{"formula": "PdHf2O5", "sg": "P2_1/c", "xc": "r2SCAN", "volume [Å³/atom]": 12}
{"formula": "Li6LaAs3", "sg": "R-3m", "xc": "r2SCAN", "volume [Å³/atom]": 17}
{"formula": "SmBe2ScS5", "sg": "Amm2", "xc": "r2SCAN+rVV10", "volume [Å³/atom]": 18}
{"formula": "AlSn3Sb3", "sg": "P3m1", "xc": "r2SCAN+rVV10", "volume [Å³/atom]": 30}